Ru₄LiGaGe₂ [P4/mmm] | r²SCAN | volume 13 Å³ per atom